Re (10$\bar{1}$0)/monoclinic Al$_{2}$O$_{3}$ (100) interface by r2SCAN+rVV10 with HSE06 band edges (remark: this method failed a lab check: a barrier's change between two metals on one substrate) → Φ$_{Bn}$ 2.19 eV, Φ$_{Bp}$ 4.44 eV
Yb$_{3}$Ge$_{5}$ on top of Si (111) by r2SCAN with HSE06 band edges → Φ$_{Bn}$ 0.266 eV, Φ$_{Bp}$ 0.853 eV